The initial uptake of tricarbonyl(cycloheptatriene)molybdenum with no inhibitor on bare W(110) versus amorphous Si3N4 with 4.3 NH2 and 4.3 NH per nm² (precursor at 10 Pa) was studied in transition-state theory on optB88-vdW//r2SCAN+rVV10 (no better than guessing on published processes) (remark: r2SCAN+rVV10 missed its lab check on sticking probabilities; first steps on ideal surfaces, not a film's selectivity; one patch of a glass that a learned potential made; the slab has a lower form; this approach missed its lab check on selectivity; uptake on W(110) may be too high), where its log10 of the uptake selectivity for W(110) over Si3N4 (ratio of rates) at 150 °C equals 12.3, its log10 of the uptake selectivity for W(110) over Si3N4 (ratio of rates) at 250 °C equals 11.0 and its log10 of the uptake selectivity for W(110) over Si3N4 (ratio of rates) at 350 °C equals 10.1.